Calculated properties

formula	system	functional	remark	result
zinc-blende SiGe	complex of a Si vacancy and P incorporated on the Si sublattice, alloy with ordered site occupancy, spin-only moment 1 μ_B at charge state -2, 0 μ_B at charge state -3	HISS	the same atoms are lower as another defect; such barriers missed their lab check, and real ones can be far lower	Eb,n (classical, CC diagram, q = -2 before capture) 0.02 eV; Marcus electron-capture barrier, q = -2 0.02 eV; Eb (Marcus), hole capture, q = -3 2.24 eV
F-terminated m-ZrO2(-111) (18.0 F nm⁻²)	ligand transfer F* + AlCl2(CH3) → Cl* + AlFCl(CH3), which hands Cl to a top Zr atom (originally bonded to 5 F and 3 O), surface area of 1.33 nm² per cell	ωB97M-V//r²SCAN+rVV10	not checked against measurements; the starting site has a lower form; the surface is metastable, as it has a lower form	adsorption energy E_ads prior to reaction, with negative values for exothermic adsorption -1.45 eV; net reaction energy including product desorption, relative to the separated reactants 0.16 eV; E(adsorbed products) − E(separated reactants) -1.46 eV; energy change on desorption of the gaseous product 1.62 eV
formation of IrCl(CO)2* and CO* from IrCl(CO)3* on the (111) facet of Ir already carrying 5.8 CO* per nm²	in-plane cell area 1.03 nm²	r²SCAN+rVV10//rev-vdW-DF2	the same calculation in rev-vdW-DF2 missed its lab check on clean surfaces' barriers; the layer rearranges into a higher form than its reference, and a lower one may exist	forward activation barrier from the adsorbed reactant 0.24 eV; Ea,app (from the gas-phase reactant) -2.85 eV; ETS(covered) − ETS(clean), both relative to the gas phase 1.08 eV
gaseous RhCl3(CO)	-	PBE0-D3(BJ)//ωB97X-D3(BJ)	-	spin-state energy of the triplet with respect to the singlet 17.2 kJ/mol
Q³ α-cristobalite SiO2(101) surface (4.9 SiOH nm⁻²)	band of the rock of CH3 bonded to C (mixed with the Hf-N stretch of N bonded to two C and Hf; symmetric N-C stretch of CH2 bonded to C and N; the 5th highest in wavenumber of 7 such; one mode per cell) at the reacting site after the step O-H* + Hf(NEt2)4 → O-Hf(NEt2)3* + HNEt2, in-plane cell area of 1.6 nm²	rev-vdW-DF2	not checked against measurements; the product may have lower forms	infrared intensity per cell for polarization perpendicular to the surface 4.4 km/mol
Y on Zr's site in amorphous Ru50Zr50	mean over sites	r²SCAN	a learned potential made the glass	Y Bader charge 1.50 e; Bader volume of Y 14.4 Å³; magnetic moment of Y 0 μ_B; dNN of Y 2.64 Å
O interstitial at SiO2/4H-SiC interfaces on the two polar faces	0.6 Å into the amorphous SiO2 from interface 2, the C face, (000-1), of 4H-SiC against SiO2, bonded to 1 C + 2 Si at charge +2, bonded to 2 Si at charge -2	HSE	one site in one model; this method missed its lab check	U_eff = E(q+1) + E(q−1) − 2E(q) at q = 0 4.06 eV; U_eff = E(q+1) + E(q−1) − 2E(q) at q = -1 -0.42 eV
Ag on Mo's site in free-standing monolayer 2H-MoSe2	-	r²SCAN+rVV10	a lower bound, as the guest's own compounds aren't counted; not checked against measurements	formation energy of the neutral defect under Mo-rich conditions, with μ_Ag referenced to fcc Ag 5.60 eV; formation energy of the neutral defect under Se-rich conditions, with μ_Ag referenced to fcc Ag 3.55 eV